Computed values

t-phase ZrO2 (P42/nmc) with 12.5% Yb (cation-site basis) and 3.12% compensating O vacancies (O-site basis), fully relaxed Zr28Yb4O62 supercell, one special quasi-random structure by HSE06 on r²SCAN+rVV10 geometries (remark: not checked against measurements; 4f levels left out) => calculated E_gap (counting any defect levels) 5.56 eV
4H-CSi, Ge(Si)-V(C) complex, 4H polytype, charge +1, spin 1/2, on the hexagonal site of Si and the quasi-cubic site of C, about Cs symmetry, nucleus: Si with 4 C at 1.87 to 1.88 Å, 3.07 Å from the atom with the most spin by HSE06 (remark: the isotropic part lacks core polarization) => ²⁹Si HFC Axx (principal value of smallest magnitude) -11.3 MHz, median-magnitude eigenvalue of A(²⁹Si) -12.2 MHz, largest-magnitude principal value of the ²⁹Si hyperfine tensor -15.8 MHz
a-GaZnO (Ga:Zn = 5:1), Ga atom (neighbours O at 1.78, 1.85, 1.86 and 1.88 Å; nearest metal Ga at 3.05 Å; 2.3 Å from the defect) at an O vacancy holding two H (charge +1; as unbonded H and H on metal; the missing O was bonded to 3 Ga; nearest metals Ga at 1.7 Å, Ga at 2.1 Å, Ga at 2.5 Å, Ga at 3.0 Å and Ga at 3.4 Å) by r2SCAN (remark: a learned potential made the glass; this form is never the stable one in HSE06) => atomic s spin population ρs in the PAW sphere -0.006 electrons, p-orbital spin population in the atom's PAW sphere -0.006 electrons, l = 2 spin population in the atom's PAW augmentation sphere 0.006 electrons
pristine TiN(100) compared to amorphous Si3N4 bearing NH2 (4.3 nm⁻²) and NH (4.3 nm⁻²), initial uptake of (1-ethyl-1,4-cyclohexadiene)(ethylbenzene)ruthenium after the inhibitor trimethoxy(propyl)silane (100 Pa; a layer with a one-molecule gap in each cell wherever it stays), partial pressure of the precursor: 10 Pa by transition-state theory on r²SCAN+rVV10 (no better than guessing on published processes) (remark: this method missed its lab check on sticking probabilities; first steps on ideal surfaces, not a film's selectivity; one patch of a glass that a learned potential made; the slab has a lower form; this approach missed its lab check on selectivity) => log10 of the uptake rate on TiN(100) over that on Si3N4 at 250 °C 7.9, log10 of the uptake rate on TiN(100) over that on Si3N4 at 350 °C 6.2
Al2Cu (I4/mcm), interstitial Cl (Cl(i)) diffusion, highest-lying saddle configuration for diffusion in 3D, chlorine neighboured by 2 Al and 2 Cu, host aluminum dislodged from lattice sites by r2SCAN => energy ħω of the lower of the two Cl modes transverse to the diffusion path (frozen lattice) 24 meV, higher Cl vibrational frequency ħω normal to the jump path in a rigid host lattice 39 meV
Σ5 (310)[001] symmetric tilt GB in CsCl-type RuAl with Mg on Ru sites, segregant areal density 3.55 nm^-2 by LAK + Landauer transport (remark: the same calculation in r2SCAN missed its lab check on pure metals' clean boundaries; may not be converged) => segregation-induced change in GB specific resistance -0.25 fΩ m², resistance-area product 2.32 fΩ m², mean electron reflectance 75.1 %, Landauer G/A 0.3237 ×10¹⁵ S/m²
cubic O3Y2, V(O)-V(O) complex, charge +1, spin 1/2, about C2 symmetry, nucleus: O with 4 Y at 2.23 to 2.34 Å, 4.68 Å from the atom with the most spin, mean of 2 alike by r²SCAN on HSE06 geometries => oxygen-17 quadrupole coupling constant (QCC) -0.76 MHz, atomic spin population (Voronoi partitioning) -0.022 electrons
H⁻ formation from gas-phase AsHF2⁻ by neutral loss of AsF2 by ωB97M-V//ωB97X-D3(BJ) (remark: not checked against measurements) => dissociation energy D_0 2.86 eV